Calculated properties

The reaction Si-H* + RuCp2 → Si-Ru(C5H5)* + CpH (RuCp2 = bis(cyclopentadienyl)ruthenium) on α-cristobalite SiO2(101) with a surface Si-H density of 4.9 nm⁻² (lateral cell area: 1.63 nm²) was studied in r2SCAN+rVV10 (remark: this method missed its lab check on barriers), where its ETS − EIS, with the adsorbed state as initial state (IS) equals 2.42 eV and its saddle-point energy relative to the isolated reactants equals 1.94 eV.
The reaction MoF6 → MoF5* + F* at a full inhibitor layer of ethanol (bound by EtOH → C2H5O* + ½ H2; 6.7 per nm²) on bare W(110) (1.48 nm² cell, gas at 10 Pa) was studied in transition-state theory on rev-vdW-DF2//r2SCAN+rVV10 (remark: not checked against measurements; from a constrained structure, not a true saddle; the adsorbed precursor is ionized, so this holds only at about one per cell; the rate leaves out the wait in a deeper state, so may be far too fast; the top may be a constrained point on the way into the layer; with estimated vibrations), where its log10 of the net rate per site in s⁻¹ at 250 °C, ignoring competing reactions equals 2.2, its log10 of the net rate per site in s⁻¹ at 400 °C, ignoring competing reactions equals 1.6 and its log10 of the net rate per site in s⁻¹ at 550 °C, ignoring competing reactions equals -0.8.
The reaction Ru(acac)2(CO)2 → Ru(acac)2(CO)* + CO (Ru(acac)2(CO)2 = bis(acetylacetonato)dicarbonylruthenium) on TiN(111), with a full layer of O in the places of the next N, and H on one O in three (1.62 nm² cell, gas at 10 Pa) was studied in transition-state theory on r2SCAN+rVV10 (remark: this method missed its lab check on sticking probabilities; the saddle may be that of another motion; with estimated vibrations), where its log10 of the net rate per site in s⁻¹ at 150 °C, ignoring competing reactions equals -17.8, its log10 of the net rate per site in s⁻¹ at 250 °C, ignoring competing reactions equals -15.7, its log10 of the net rate per site in s⁻¹ at 350 °C, ignoring competing reactions equals -14.2 and its log10 of the net rate per site in s⁻¹ at 450 °C, ignoring competing reactions equals -13.1.
Within transition-state theory on r2SCAN+rVV10, the reaction Hf(NMe2)4 → HfC8H24N4(H)* (in which the surface's O-H bond parts, with what it took from the surface in brackets; Hf(NMe2)4 = tetrakis(dimethylamido)hafnium) at a full inhibitor layer of butyl(dimethylamino)dimethylsilane (bound by SiMe2(nBu)(NMe2) + H* → SiC6H15* + C2H7N; 2.5 per nm²), less one molecule per cell, on OH-terminated amorphous HfO2 (6.7 OH nm⁻²) (10 Pa gas pressure, 1.19 nm² cell) (remark: not checked against measurements; one patch of a glass that a learned potential made; the product can fall back, so it assumes a further step that takes 1 s; with estimated vibrations) is found to have a log10 of the net rate per site in s⁻¹ at 150 °C, ignoring competing reactions of -3.8, a log10 of the net rate per site in s⁻¹ at 250 °C, ignoring competing reactions of -7.0 and a log10 of the net rate per site in s⁻¹ at 350 °C, ignoring competing reactions of -9.2.
Within transition-state theory on r2SCAN+rVV10, the reaction [C4H9S]* + HfCl4 → Cl* + [C4H9S]HfCl3 at a full inhibitor layer of butanethiol (bound by BuSH → C4H9S* + ½ H2; 5.7 per nm²) on Ru(0001) (clean surface) (10 Pa gas pressure, 1.57 nm² cell) (remark: not checked against measurements; from a constrained structure, not a true saddle; the top may be a constrained point on the way into the layer; with estimated vibrations) is found to have a log10(A / s⁻¹) for the reaction from the adsorbed state at 250 °C of 12.4.